With r2SCAN, we obtain for La<sub>2</sub>PdPt<sub>2</sub> (space group Immm, No. 71) a number of electrons in occupied 5d states per Pt atom of 9.0 and an occupied Pt 5d band centre relative to E<sub>F</sub> of -3.24 eV.
With r²SCAN+U, we obtain for CuFeP2O7 (space group P1) a number of electrons in occupied 3d states per Cu atom of 9.3, a normalized first moment of the occupied Cu 3d projected density of states about the VBM of -2.25 eV, a number of electrons in occupied 3d states per Fe atom of 6.0, a normalized first moment of the occupied Fe 3d projected density of states about the VBM of -4.40 eV, a number of electrons in occupied 3p states per P atom of 0.9 and a normalized first moment of the occupied P 3p projected density of states about the VBM of -7.13 eV.
With r2SCAN, we obtain for Pd<sub>4</sub>Au<sub>3</sub>Bi<sub>2</sub> (space group C2/m, No. 12) a number of electrons in occupied 6p states per Bi atom of 3.1 and an occupied Bi 6p band centre relative to E<sub>F</sub> of -4.17 eV.
With r²SCAN+rVV10, we obtain for Ca(SCN)2·2H2O (space group Pnma) a number of electrons in occupied 2p states per C atom of 2.1, a normalized first moment of the occupied C 2p projected density of states about the VBM of -3.96 eV, a number of electrons in occupied 2p states per O atom of 5.0, a normalized first moment of the occupied O 2p projected density of states about the VBM of -5.65 eV, a number of electrons in occupied 2p states per N atom of 3.7 and a normalized first moment of the occupied N 2p projected density of states about the VBM of -3.35 eV.
Calculations on monoclinic Pb<sub>3</sub>(PO<sub>4</sub>)<sub>2</sub> (space group C2/c, No. 15) with r²SCAN+rVV10 yield a number of electrons in occupied 6s states per Pb atom of 1.9, a normalized first moment of the occupied Pb 6s projected density of states about the VBM of -5.11 eV, a number of electrons in occupied 6p states per Pb atom of 0.9, a normalized first moment of the occupied Pb 6p projected density of states about the VBM of -3.85 eV, a number of electrons in occupied 3p states per P atom of 1.0 and a normalized first moment of the occupied P 3p projected density of states about the VBM of -5.16 eV.
With r²SCAN+rVV10, we obtain for C<sub>18</sub>H<sub>12</sub>CuN<sub>2</sub>O<sub>2</sub> (space group P2<sub>1</sub>/c, No. 14) a number of electrons in occupied 2p states per N atom of 3.5, a normalized first moment of the occupied N 2p projected density of states about the VBM of -5.63 eV, a number of electrons in occupied 1s states per H atom of 0.7, a normalized first moment of the occupied H 1s projected density of states about the VBM of -6.47 eV, a number of electrons in occupied 3d states per Cu atom of 9.3 and a normalized first moment of the occupied Cu 3d projected density of states about the VBM of -2.69 eV.
With r²SCAN+rVV10, we obtain for SrAl<sub>2</sub>Cl<sub>8</sub> (space group I4<sub>1</sub>/acd, No. 142) a number of electrons in occupied 3p states per Al atom of 1.5, a number of electrons in occupied 3p states per Cl atom of 5.5 and a normalized first moment of the occupied Cl 3p projected density of states about the VBM of -1.20 eV.
Calculations on ScHfIn2 (space group Cmmm) with r2SCAN yield a number of electrons in occupied 3d states per Sc atom of 1.9, an occupied Sc 3d band centre relative to E<sub>F</sub> of -1.54 eV, a number of electrons in occupied 5d states per Hf atom of 3.1, an occupied Hf 5d band centre relative to E<sub>F</sub> of -1.82 eV, a number of electrons in occupied 5s states per In atom of 1.1 and an occupied In 5s band centre relative to E<sub>F</sub> of -6.21 eV.
Calculations on CsDy<sub>2</sub>Cu<sub>3</sub>S<sub>5</sub> (space group Cmcm, No. 63) with r2SCAN yield a number of electrons in occupied 5p states per Cs atom of 6.0, a normalized first moment of the occupied Cs 5p projected density of states about the VBM of -8.49 eV, a number of electrons in occupied 5d states per Dy atom of 2.0, a number of electrons in occupied 3d states per Cu atom of 9.7, a normalized first moment of the occupied Cu 3d projected density of states about the VBM of -1.91 eV and a number of electrons in occupied 3p states per S atom of 4.9.
Calculations on La5Ir2In2 (space group Cmce) with r2SCAN yield a number of electrons in occupied 5d states per La atom of 2.1, an occupied La 5d band centre relative to E<sub>F</sub> of -1.99 eV, a number of electrons in occupied 4f states per La atom of 0.2, an occupied La 4f band centre relative to E<sub>F</sub> of -1.70 eV, a number of electrons in occupied 5d states per Ir atom of 8.0 and an occupied Ir 5d band centre relative to E<sub>F</sub> of -2.59 eV.
With r2SCAN, we obtain for CoNi8 (space group I4/mmm) a number of electrons in occupied 3d states per Co atom of 7.7, an occupied Co 3d band centre relative to E<sub>F</sub> of -3.20 eV, a number of electrons in occupied 3d states per Ni atom of 8.8 and an occupied Ni 3d band centre relative to E<sub>F</sub> of -2.44 eV.
Calculations on CeCrP<sub>2</sub>N<sub>6</sub> (space group C2/c, No. 15) with r2SCAN yield a number of electrons in occupied 3p states per P atom of 1.3, an occupied P 3p band centre relative to E<sub>F</sub> of -6.64 eV, a number of electrons in occupied 2p states per N atom of 4.2 and an occupied N 2p band centre relative to E<sub>F</sub> of -3.58 eV.